First-principles data

We ran DFT-HSE06 on near-interfacial O_i defect in an a-Hf0.5Zr0.5O2/a-SiO2 stack (4.0 Å from interface 1 inside amorphous Hf0.5Zr0.5O2, coordinated by 3 Hf + 1 O in the +2 charge state and by 1 Hf + 1 Si in the -2 state) (remark: one site in one model; a metastable level; the glass itself may hold the carrier; includes a wider rearrangement of the stack; the defect moves or rebonds away from this site; not converged with the cell's size; this method missed its lab check; includes rebonding) and found that its energy of the vertical +1 → 0 charge transition level measured from the valence band edge of amorphous Hf0.5Zr0.5O2 is 1.95 eV, its relaxation energy after the vertical transition from charge +1 to 0 is 1.91 eV and its mass-weighted displacement ΔQ between charge states +1 and 0 is 15.4 amu^½ Å.